DFT results

Na2ZnSnS4 [#7] by r²SCAN -> depth of the self-trapped hole's level 0.93 eV, hole self-trapping energy 0.21 eV
LiWO2(AsO4) [#33] by r²SCAN -> depth of the self-trapped hole's level 2.12 eV, hole self-trapping energy 0.819 eV
Ga4SnO8 [#12] by r2SCAN+rVV10 -> depth of the self-trapped hole's level 1.92 eV, hole self-trapping energy 0.77 eV
RbK3(SeO3)2 [#147] by r2SCAN+rVV10 -> depth of the self-trapped hole's level 2.01 eV, hole self-trapping energy 0.862 eV
Ba4Ta2O9 [P63/m] by r²SCAN -> depth of the self-trapped hole's level 2.38 eV, hole self-trapping energy 0.88 eV, depth of the level of a hole self-trapped on O 2.38 eV
orthorhombic LaScO3 [Pnma] by r²SCAN -> depth of the self-trapped hole's level 1.13 eV, hole self-trapping energy 0.338 eV
strontium orthoborate [#167] by r²SCAN -> depth of the self-trapped hole's level 2.12 eV, hole self-trapping energy 0.76 eV
SrLa9Sn2O18 [P-3] by r²SCAN -> depth of the self-trapped hole's level 2.55 eV, hole self-trapping energy 1.309 eV
double perovskite barium indium tantalate by r²SCAN -> depth of the self-trapped hole's level 1.43 eV, hole self-trapping energy 0.396 eV
barium digermanate [#64] by r²SCAN -> depth of the self-trapped hole's level 2.03 eV, hole self-trapping energy 0.727 eV
double perovskite tricalcium tungstate by r²SCAN -> depth of the self-trapped hole's level 2.24 eV, hole self-trapping energy 0.90 eV, depth of the level of a hole self-trapped on O 2.24 eV
Ca2MoO5 [#1] by r²SCAN -> depth of the self-trapped hole's level 1.90 eV, hole self-trapping energy 0.95 eV, depth of the level of a hole self-trapped on O 1.90 eV
ScAsO3 [#160] by r²SCAN -> depth of the self-trapped hole's level 1.68 eV, hole self-trapping energy 0.66 eV, depth of the level of a hole self-trapped on O 0.00 eV
Rb2GeS3 [#12] by r²SCAN -> depth of the self-trapped hole's level 1.32 eV, hole self-trapping energy 0.41 eV
wolframite-type ScNbO4 [P2/c] by r²SCAN -> depth of the self-trapped hole's level 1.66 eV, hole self-trapping energy 0.571 eV
KErBr4 [#13] by r2SCAN+rVV10 -> depth of the self-trapped hole's level 2.32 eV, hole self-trapping energy 0.86 eV, hole hopping barrier 0.293 eV
Sr5Ag2O8 [I4/mmm] by r²SCAN -> depth of the self-trapped hole's level 0.81 eV, hole self-trapping energy 0.307 eV
dolomite-type MgSn(BO3)2 by r²SCAN -> depth of the self-trapped hole's level 1.92 eV, hole self-trapping energy 0.70 eV
calcium magnesium orthosilicate olivine by r²SCAN -> depth of the self-trapped hole's level 2.23 eV, hole self-trapping energy 0.86 eV
RbPbPS4 [P212121] by r²SCAN -> depth of the self-trapped hole's level 1.26 eV, hole self-trapping energy 0.38 eV
TlTeF5 [#62] by r2SCAN+rVV10 -> depth of the self-trapped hole's level 2.64 eV, hole self-trapping energy 1.007 eV
TiSn2O4 [P42/mbc] by r²SCAN -> depth of the self-trapped hole's level 0.74 eV, hole self-trapping energy 0.21 eV, depth of the level of a hole self-trapped on O 0.00 eV
ferroelectric lithium metaniobate by r²SCAN -> depth of the self-trapped hole's level 2.09 eV, hole self-trapping energy 0.73 eV
Sc4In2O9 [#165] by r²SCAN -> depth of the self-trapped hole's level 1.37 eV, hole self-trapping energy 0.406 eV